When Br2 Ca3 Si1 [C2/m] is calculated with DFT-r2SCAN, the modulus of rigidity (G) is 16 GPa and the Young's modulus E is 41 GPa.